Simulation summary

1. Nb at the (11-21)[1-100] symmetric tilt grain boundary in hcp Ru, substituting for Ru 0.7 Å from the boundary plane, one solute atom per 0.84 nm²: r2SCAN meta-GGA (remark: this method missed its lab check) ΔE_seg (bulk Ru substitutional reference, negative = exothermic segregation) -0.33 eV